| Crystal | Symmetry | Functional | Remark | Formation enthalpy [eV atom⁻¹] |
|---|---|---|---|---|
| ZrMo3Hf2Ta2C4N4 | C2/m | optPBE-vdW | doubtful: it includes the strain energy of another functional's geometry | -0.8 |